Simulation summary

AsGaO4 (P2_1/c, monoclinic) by rSCAN → enthalpy of formation -1.69 eV atom⁻¹; vs measured: AsGaO4 (P3121): formation enthalpy -240.6 kcal/mol (298 K)
Ba4BiPS (I4mm, tetragonal), at 1 gigapascals by DD-r²SCANH → theoretical band gap 1.17 eV
CrRh2 (I4/mmm, tetragonal) by MACE-MPA-0 (machine-learned potential) → frequency of the lowest Γ-point optical mode (negative values denote imaginary frequencies) 109.7 cm⁻¹
Si5Sn (P2/c, monoclinic) by GFN1-xTB (tight binding) → bulk elastic modulus 84 GPa